Calculated properties

An O atom (neighbours Ga at 1.83 Å (which has 4 O), Ga at 1.93 Å (5 O), Zn at 1.95 Å (4 O)) in amorphous InGaZnO$_{4}$ quenched at 270 K/ps (defect-free, quenched sample 4) was studied in LAK ΔSCF on r2SCAN geometries (remark: not checked against measurements; a learned potential made the glass), where its O 1s binding energy relative to the average for oxygen in the defect-free film equals 0.52 eV.